Calculated properties

We ran r2SCAN+rVV10 shifted to the HSE06 gap on LiErIn2Cl6 (P21/c) and found that its refractive index extrapolated to infinite wavelength is 1.98, its ε∞ is 3.93, its index of refraction n for 589 nm light is 2.05, its Δn (long-wavelength limit) is 0.011, its birefringence value (Δn) at λ = 589 nm is 0.012 and its Abbe's number is 20.
When RhSi (#14) is calculated with r2SCAN meta-GGA, the Pugh ratio (K/G) is 1.94, the longitudinal elastic wave velocity (vl) is 6.28 km/s, the shear wave velocity is 3.47 km/s, the average acoustic velocity is 3.87 km/s, the Debye temperature θD is 487 K and the minimum phonon thermal conductivity is 1.3 W/m-K.
We ran r2SCAN meta-GGA on La2Ga6Al (P-3m1) and found that its ε2^inter(3 eV) is 19 and its ε2^inter(5 eV) is 6.6.
We ran r2SCAN meta-GGA on pyrochlore Nd2Ru2O7 and found that its maximum atomic-sphere spin moment excluding 4f moments is 1.18 μ_B and its energy difference E_non-AM − EAM between the most stable non-altermagnetic and altermagnetic orders is -0.1 meV per magnetic atom.
When Ba4Np3S10 (#139) is calculated with HSE06 hybrid DFT, the computed bandgap is 2.41 eV.
When Cs2RbGaO3 (C2/m) is calculated with r2SCAN shifted to the HSE06 gap, the refractive index extrapolated to infinite wavelength is 1.77, the ε∞ is 3.13, the index of refraction n for 589 nm light is 1.80, the Δn (long-wavelength limit) is 0.047, the birefringence value (Δn) at λ = 589 nm is 0.052 and the Abbe's number is 32.
We ran r2SCAN+rVV10 on RbSnSbI6 (#149) and found that its closest Sb–I contact distance is 3.04 Å, its closest Sn–I contact distance is 3.17 Å and its closest Rb–I contact distance is 3.58 Å.
When Tl3Mn2ScSe6 (#12) is calculated with r2SCAN meta-GGA, the site-projected magnetic moment of Mn is 4.07 μ_B and the site-projected magnetic moment of Sc is 0.04 μ_B.